First-principles data

- Zn2P (Fm-3m): HSE06 E_form 0.08 eV atom⁻¹